DFT results

Crystal & Symmetry & Case & Theory & Remark & Result \\
\hline
carbon bisulfide & P42/mnm & +0.75% biaxial strain in the (001) plane & r²SCAN+D3(BJ) & doubtful & hole conductivity effective mass (directional harmonic mean) 1.317 m_e \\
B2 TiRu & Pm-3m & +4.5% shear strain between [110] and [001] & LDA & - & near-Fermi-level density of states (DOS, window half-width ≈ 0.2 eV) 0.263 states/eV per atom; mean Fermi speed 7.109 10⁵ m/s \\
Mg2LuTaO6 & R3 & - & r²SCAN & doubtful & CBM effective mass 2.05 m_e \\
C8H7PO2 & P21 & - & r²SCAN+D3(BJ) & - & mean distance between the P site and its first-shell neighbors 1.413 angstrom \\
GaIn6P4As3 & R3m & - & PBEsol & - & V/N 25.8 Å3/atom \\
SnGeSSe & Pm & - & LDA & - & computed E_g^dir 0.800 eV \\
Zr4HfC4O & I4/mmm & - & SevenNet-l3i5 (machine-learned potential) & - & polycrystalline shear modulus in the Voigt-Reuss-Hill approximation 123.6 GPa; E_VRH 317.9 GPa; second-order elastic constant C11 400.8 GPa; second-order elastic constant C12 196.9 GPa; second-order elastic constant C13 141.6 GPa; second-order elastic constant C33 469.0 GPa \\
Sn3CdZn2Sr3Ba3 & Imm2 & - & PBEsol & - & E_form -0.50 eV atom⁻¹ \\
TiTaPt2AlCu3 & Pmm2 & -2% biaxial strain in the (001) plane & MACE-MPA-0 (machine-learned potential) & - & strain energy E_s 6.085 meV/atom; average in-plane stress (tensile positive) -3.485 GPa \\
PtCrF6 & P-1 & spins alternating (010) planes & HSE06 & - & magnetization M 0.00 μB/atom \\
MoNiF6 & R-3 & - & vdW-DF2 & - & maximum spin magnetic moment on a single atom 1.577 Bohr magnetons \\
Sn3Mg2O8 & C2/m & - & SevenNet-l3i5 (machine-learned potential) & - & V/N 12.9 Å3/atom \\